Calculated properties

- orthorhombic ErSeI (No. 59), negative charge carriers (e⁻): HSE06 S (300 K, doping 1e+18 cm⁻³) -565 μV/K, S (300 K, doping 1e+19 cm⁻³) -372 μV/K, S (300 K, doping 1e+20 cm⁻³) -206 μV/K, S (300 K, doping 1e+21 cm⁻³) -82 μV/K
- orthorhombic V<sub>2</sub>O<sub>5</sub> (No. 43), negative charge carriers (e⁻): r2SCAN+SOC S (300 K, doping 1e+18 cm⁻³) -692 μV/K, S (300 K, doping 1e+19 cm⁻³) -494 μV/K, S (300 K, doping 1e+20 cm⁻³) -299 μV/K, S (300 K, doping 1e+21 cm⁻³) -121 μV/K
- rhombohedral ZnO (No. 160), holes: HSE06+SOC S (300 K, doping 1e+20 cm⁻³) 256 μV/K, S (300 K, doping 1e+21 cm⁻³) 101 μV/K
- ZrCuSiAs-type ZnLaAsO (No. 129), holes: HSE06+SOC S (300 K, doping 1e+18 cm⁻³) 449 μV/K, S (300 K, doping 1e+19 cm⁻³) 262 μV/K, S (300 K, doping 1e+20 cm⁻³) 129 μV/K, S (300 K, doping 1e+21 cm⁻³) 42 μV/K